Task: estimate the r2SCAN+D3(BJ) result for Ag2AuCu5 (Amm2).
Answer: density of states within about 0.2 eV of the Fermi energy 0.268 states/eV per atom